First-principles data

According to optPBE-vdW, a (001) thin film of Nb2W (about 10 Å thick, with Mo for the outermost Nb) has a work function φ of 4.09 eV.
According to HSE, a Hf3ZrPd2(110) slab in P4mm, tetragonal (4.6 Å film) has a work function φ of 3.95 eV.
At the rev-vdW-DF2 level, a BaPt2Al2(100) slab in P4/nmm, tetragonal (4.4 Å film) shows a work function φ of 3.27 eV.
At the HSE level, a Ni3Ge(100) slab in I4/mmm, tetragonal (5.4 Å film) shows a work function φ of 4.75 eV.